{"compound": "pyrargyrite Ag3SbS3", "system": "(0001) biaxial strain, ε = -1.6%", "method": "DFT (PBEsol)", "electron effective mass [m0]": 0.42}
{"compound": "orthorhombic MgGeN2", "space_group": "Pna21", "method": "PW91", "electron effective mass [m0]": 0.25}
{"compound": "CsAlS2", "space_group": "Fd-3m", "method": "WC", "electron effective mass [m0]": 0.32}
{"compound": "clinopyroxene MgGeO3", "space_group": "C2/c", "system": "at 1.5 GPa", "method": "DFT (PBE)", "electron effective mass [m0]": 0.35}
{"compound": "InGaScAlO6", "space_group": "Cm", "system": "+2.4% biaxial strain in the (001) plane", "method": "BLYP", "electron effective mass [m0]": 0.33}
{"compound": "Sr3Bi2O8", "space_group": "R-3m", "method": "r2SCAN meta-GGA", "electron effective mass [m0]": 0.33}
{"compound": "SnGeSeTe", "space_group": "Pm", "system": "strained +1.8% in shear between [100] and [010]", "method": "r2SCAN+rVV10", "electron effective mass [m0]": 0.26}
{"compound": "La2PbSnO6", "space_group": "R-3", "method": "DFT (PBE)", "electron effective mass [m0]": 1.10}
{"compound": "BaSrZr2O6", "space_group": "Imm2", "system": "at 8 GPa", "method": "DFT (PBEsol)", "electron effective mass [m0]": 0.64}
{"compound": "CdS", "space_group": "P6_3mc", "method": "DFT (PBEsol)", "electron effective mass [m0]": 0.11, "experimental value": "CdS (hexagonal, P63mc): electron mass 0.21 m_e"}
{"compound": "TiO2-II", "system": "(010) biaxial strain, ε = -3%", "method": "vdW-DF-cx", "remark": "doubtful", "electron effective mass [m0]": 1.57, "experimental value": "unstrained TiO2 (anatase, I41/amd): electron mass 1 m_e (approximate)"}
{"compound": "PbCdO2", "space_group": "P4/nmm", "method": "rev-vdW-DF2", "electron effective mass [m0]": 0.51}
{"compound": "CdZnTe2", "space_group": "P-4m2", "system": "-1.6% strain applied along the [001] axis", "method": "MS2", "electron effective mass [m0]": 0.09}
{"compound": "InGaO3", "space_group": "Cm", "system": "(100) biaxial strain, ε = -3%", "method": "DFT (PBE)", "electron effective mass [m0]": 0.17}
{"compound": "Sr2Bi2O4BrCl", "space_group": "Amm2", "method": "DFT (PBEsol)", "electron effective mass [m0]": 0.62}
{"compound": "GePH6F", "system": "sheet", "method": "PBE+D2", "electron effective mass [m0]": 0.51}
{"compound": "MgHgSe2", "space_group": "Pm", "system": "+0.5% biaxial strain in the (001) plane", "method": "DFT-LDA", "electron effective mass [m0]": 0.07}
{"compound": "In2Te5", "space_group": "I4/m", "method": "PBE+D3(BJ)", "electron effective mass [m0]": 0.33}
{"compound": "SnSi5C6", "space_group": "P3m1", "method": "r2SCAN meta-GGA", "electron effective mass [m0]": 0.30}
{"compound": "Mg3Cd4SeTe6", "space_group": "Cm", "method": "optB86b-vdW", "electron effective mass [m0]": 0.12}
{"compound": "Sn2Ge2SeTe3", "space_group": "Cm", "method": "GLLB-SC", "remark": "doubtful", "electron effective mass [m0]": 0.21}
{"compound": "ScGa2BN4", "space_group": "Pm", "method": "LAK", "electron effective mass [m0]": 0.27}
{"compound": "K2CuBiBr6", "space_group": "Fm-3m", "system": "at 1 GPa", "method": "RPBE", "electron effective mass [m0]": 0.30}
{"compound": "InGa3Se3S", "space_group": "P3m1", "method": "DFT-LDA", "electron effective mass [m0]": 0.10}